First-principles data

## BaHfGe2O7 in C2
r²SCAN results
CBM effective mass: 0.45 m0

## tetragonal Ca8H2OSb4 in I4/mmm, no. 139
r²SCAN results
CBM effective mass: 0.86 m0

## monoclinic Cl6CsHTc in Cm, no. 8
r²SCAN+rVV10 results
CBM effective mass: 25.00 m0

## orthorhombic O9W2Y2 in Pbcn, no. 60
r²SCAN results
CBM effective mass: 3.20 m0

## orthorhombic Ag2GeSe4Sr in Pmn21, no. 31
r²SCAN+rVV10 results
CBM effective mass: 0.18 m0

## orthorhombic MgO4Se in Cmcm, no. 63
r²SCAN results
CBM effective mass: 0.53 m0

## monoclinic O5PV in C2/c, no. 15
r²SCAN results
CBM effective mass: 1.20 m0

## monoclinic CaGe2O6V in C2/c, no. 15
r²SCAN+U results
CBM effective mass: 0.48 m0

## monoclinic Na2O6Sc2V in C2/m, no. 12
r²SCAN+U results
CBM effective mass: 15.00 m0

## triclinic B2Fe2O5 in P1, no. 1
r²SCAN+U results
CBM effective mass: 3.20 m0

## tetragonal BrInO4Sb2 in P4/mmm, no. 123
r²SCAN results
CBM effective mass: 0.27 m0

## monoclinic IrO4Y in P21/c, no. 14
r²SCAN results
CBM effective mass: 2.70 m0